Simulation summary

Ba3La2Al2O8(O2) (space group I4/mmm) by r²SCAN => density 6.20 g/cm³, cohesive energy 6.03 eV/atom
K2PdBr4 (space group C2/m, no. 12) by r2SCAN+rVV10 => density 3.74 g/cm³, energy above competing phases 33 meV/atom, cohesive energy 3.03 eV/atom; vs lab value: K2PdBr4 (P4/mmm): density 3.559 g/cm³
Mn5Fe2S8 (space group Amm2) by r2SCAN+rVV10 => density 3.41 g/cm³, energy above competing phases 37 meV/atom, cohesive energy 4.34 eV/atom
Sr2RuSi (space group P4/nmm, no. 129) by r²SCAN => density 3.88 g/cm³, energy above competing phases 19 meV/atom, cohesive energy 4.11 eV/atom, states at Fermi level 0.73 per eV per atom
K2ReI6 (space group Fm-3m, no. 225) by r²SCAN => density 4.64 g/cm³, energy above competing phases 22 meV/atom, cohesive energy 2.66 eV/atom
cubic CdO2 (space group Pa-3, no. 205) by r2SCAN+rVV10 => density 6.47 g/cm³, energy above competing phases 176 meV/atom, cohesive energy 3.06 eV/atom
SrLaTiO4 (space group I4mm, no. 107) by r²SCAN => density 5.83 g/cm³, cohesive energy 6.48 eV/atom, states at Fermi level 0.264 per eV per atom
GdNi (space group P63/mmc, no. 194) by GGA-PBE => density 8.17 g/cm³, cohesive energy 4.35 eV/atom, states at Fermi level 0.78 per eV per atom; vs lab value: GdNi (CrB type, Cmcm): density 8705 kg/m³ (polycrystal)
CuCrO3 (space group Pnma) by r2SCAN+U => density 5.88 g/cm³, states at Fermi level 0.494 per eV per atom
Zr2P (space group I4/mcm) by r²SCAN => density 6.38 g/cm³, cohesive energy 6.06 eV/atom, states at Fermi level 0.504 per eV per atom
FeRhO4 (space group Cmmm) by r²SCAN => density 6.45 g/cm³, energy above competing phases 34 meV/atom, cohesive energy 4.73 eV/atom, states at Fermi level 0.44 per eV per atom
KAlSi (space group Pnma) by LAK => density 2.34 g/cm³, energy above competing phases 100 meV/atom